PBE run on caesium platinide [Pnma, No. 62] finished: net magnetic moment μ = 0.00 μB per atom